With rMS-RPBEl, we obtain for RuGaO4 (P21/c, #14) a density of states within about 0.4 eV of the Fermi level of 0.463 states/eV per atom, a spin polarisation near the Fermi level of -10.55 % and a largest spin moment on one atom of 0.728 μB.
With HSE12, we obtain for TiNiAl4 (P2/c, #13) a density of states within about 0.4 eV of the Fermi level of 0.403 states/eV per atom.
With LDA, we obtain for In4SbAs3Ge4S4 (R3m, #160) (at the lattice parameters of In4SbAs3Sn4S4) a density of states within about 0.4 eV of the Fermi level of 0.109 states/eV per atom.
With r2SCAN, we obtain for V2CrCo9 (P4/mmm, #123) a density of states within about 0.4 eV of the Fermi level of 0.934 states/eV per atom, a shear modulus (Hill average) of 173.3 GPa, a Young's modulus (Hill average) of 431.3 GPa, an elastic constant C11 of 443.5 GPa, an elastic constant C12 of 200.9 GPa and an elastic constant C13 of 200.6 GPa.
Calculations on Zr8C4O (P-4m2, #115) with TM yield a density of states within about 0.4 eV of the Fermi level of 0.521 states/eV per atom.
With vdW-DF-cx, we obtain for Ba3Nb2TiO9 (P-3m1, #164) (P = 10 GPa) a density of states within about 0.4 eV of the Fermi level of 0.217 states/eV per atom.
With SCAN+rVV10, we obtain for Hf3TiC2S2 (P-3m1, #164) a density of states within about 0.4 eV of the Fermi level of 0.213 states/eV per atom.
With LDA, we obtain for NbRe3S2Se6 (P-6m2, #187) a density of states within about 0.4 eV of the Fermi level of 0.856 states/eV per atom and a largest spin moment on one atom of 0.001 μB.